Calculated properties

We ran DFT-r2SCAN on a Ga atom (bonded to 4 O; 3.23 Å from the defect) at an O vacancy holding two H (charge 0; as two H on metals; the missing O was bonded to 2 Ga and 2 Zn; nearest metals Zn at 1.7 Å, Ga at 2.0 Å, Ga at 2.2 Å, Zn at 2.4 Å and Zn at 3.5 Å) in amorphous GaZnO_x (Ga/Zn = 2/1) (remark: not checked against measurements; a learned potential made the glass; with the core hole its sign may differ) and found that its initial-state contribution to the Ga 1s binding energy shift from the average over Ga atoms in the defect-free film is 0.16 eV and its initial-state Ga 1s core-level binding energy shift relative to the same atom in the defect-free structure is 0.07 eV.
When the reaction O-H* + Ta(NtBu)(NMe2)3 → O-Ta(NtBu)(NMe2)2* + HNMe2 (first ligand exchange) on (101) face of α-cristobalite (SiO2) bearing 4.9 single silanols (≡Si–OH) per square nanometre (slab area 1.63 nm² per cell) is calculated with r²SCAN+rVV10 (remark: not checked against measurements), the E(pre-reaction complex) − E(surface) − E(gas-phase reactant) is -1.19 eV, the overall reaction energy ΔE (isolated reactants → isolated products) is -1.44 eV, the reaction energy ΔE at the best site sampled, with reactants and products at infinite separation is -1.67 eV, the energy of reaction with all products still adsorbed, relative to the isolated reactants is -2.44 eV and the desorption energy E_des of the gaseous product is 1.00 eV.
When Ge (P63/mmc) (hexagonal-diamond structure, in tension along [10-10], other stresses relaxed) is calculated with DFT-r2SCAN, the length of the most stretched Ge–Ge bond at 12.5% tensile strain is 2.648 Å, the length of the most stretched Ge–Ge bond at 15% tensile strain is 2.693 Å, the length of the most stretched Ge–Ge bond at 17.5% tensile strain is 2.739 Å, the length of the most stretched Ge–Ge bond at 20% tensile strain is 2.785 Å, the length of the most stretched Ge–Ge bond at 22.5% tensile strain is 2.827 Å and the length of the most stretched Ge–Ge bond at 25% tensile strain is 2.870 Å.
When N-site O at an a-type TED in AlN (No. 186) (Burgers vector 1/3⟨11-20⟩, line along [0001], glide plane (1-100), core structure: 4 ring, one defect per 10.0 Å of line) is calculated with dielectric-dependent r²SCAN hybrid on r²SCAN geometries (remark: the same calculation in r2SCAN missed its lab check in Si; the clean core has a lower form, which was corrected for), the defect–dislocation binding energy for q = +1, positive for attraction is 1.50 eV.
When Au on La's site in hexagonal La2O3 (P-3m1) is calculated with DFT-HSE06 (remark: spin-orbit coupling matters here, and is left out; less sure for a partly filled d or f shell; r2SCAN misplaces the host's 4f levels; a charge may not be stable; the carriers may be the host's own; the host's gap may be too narrow), the (+3/+4) thermodynamic transition level above the valence band edge is 0.14 eV and the (+3/+4) thermodynamic transition level below the conduction band edge is 5.09 eV.
We ran collision-limit rate theory on ωB97M-V//ωB97X-D3(BJ) on the gas-phase ligand exchange In(CH3)3 + Al(N(CH3)2)3 → In(N(CH3)2)(CH3)2 + Al(N(CH3)2)2(CH3) (remark: not checked against measurements; no saddle was found, and the real rate may be far lower; the pair may be trapped as a complex) and found that its common logarithm of an upper bound on the high-pressure-limit reaction probability per collision at 100 °C is -4.7, its common logarithm of an upper bound on the high-pressure-limit reaction probability per collision at 200 °C is -3.7, its common logarithm of an upper bound on the high-pressure-limit reaction probability per collision at 300 °C is -2.9 and its common logarithm of an upper bound on the high-pressure-limit reaction probability per collision at 400 °C is -2.4.
When one N2 molecule in vitreous InGaZnO4 (at the bottleneck in one periodic cell, closest contact 1.60 Å between N of the gas and O of the glass, opening centred 1.98 Å from the nearest atom of the undisturbed structure) is calculated with r²SCAN on r²SCAN+rVV10 geometries (remark: not checked against measurements; a learned potential made the glass; bonds of the glass change; the gas reacts beyond the saddle; the gas is partly an ion, which semilocal DFT favours; a lower path may be missing), the percolation barrier for permeation through the glass, measured from the free gas is 4.02 eV and the diffusion activation energy E_D (maximum along the most favourable pathway through the glass, measured from the most stable site) is 2.54 eV.
When the InP(110) surface carrying 2.7 adsorbed chlorine atoms per nm², with no adsorbates beforehand (1.47 nm^2 surface supercell) is calculated with HSE06//r²SCAN+rVV10 (remark: a rebuilt layer, which a real surface needn't reach; r2SCAN+rVV10 missed its lab check on level shifts), the VBM of the upper half of the slab vs. vacuum is -6.52 eV and the LUMO level of the upper half of the slab relative to vacuum is -4.77 eV.
When the reaction Ni(Me-amd)2* → Ni(CH3NC(CH3)NCH2)(Me-amd)* + H* on Al/Ni-terminated NiAl(110) precovered with 2.4 Me-amd per nm² (1.64 nm² cell, Me-amd: N,N'-dimethylacetamidinate) is calculated with RPBE//rev-vdW-DF2 (remark: any barrier to entering the layer is left out), the TS energy vs. gas-phase reactant is 4.86 eV.
We ran DFT-r2SCAN on an O atom (bonded to 3 In and 1 Zn; 3.09 Å from the defect) at an O vacancy holding one H (charge +1; as H on metal; the missing O was bonded to 2 In and 2 Zn; nearest metals Zn at 1.9 Å, Zn at 1.9 Å, In at 2.1 Å, In at 2.5 Å and Zn at 3.7 Å) in amorphous oxide with a metal composition of In:Ga:Zn = 3:1:1 (remark: not checked against measurements; a learned potential made the glass; without the cell's charged background, about 0.2 eV higher per unit of positive charge; with the core hole its sign may differ) and found that its initial-state contribution to the O 1s binding energy shift from the average over O atoms in the defect-free film is 0.32 eV and its initial-state O 1s core-level binding energy shift relative to the same atom in the defect-free structure is 0.06 eV.
When an indium–calcium defect pair (In_{Ga}–Ca_{Ga}) in GaN (charge 0, spin 1/2, about C1 symmetry, nucleus: Ga with 4 N at 1.93 to 1.96 Å, 1.96 Å from the atom with the most spin) is calculated with PBEsol on HSE06 geometries (remark: the isotropic part lacks core polarization), the isotropic hyperfine parameter a(⁶⁹Ga) is -54.6 MHz and the b(⁶⁹Ga) (axial hf term, A∥ = a + 2b) is 2.24 MHz.
We ran optB88-vdW//rev-vdW-DF2 on N(CH3)2 adlayer on Al-terminated Ni2Al3(10-11) (cell cross-section 1.21 nm^2) (remark: not checked against measurements; the surface itself rearranges; may be far too high, as forms that rebuild the surface were set aside) and found that its coverage-dependent average formation energy per adsorbate, θ = 6.6 nm⁻², relative to CH4, NH3 and H2 in the gas phase is 1.62 eV.